DFT results

1. SrIr2SnSb in No. 129: rSCAN average DOS within approximately ±0.4 eV of the Fermi level 0.555 states/eV per atom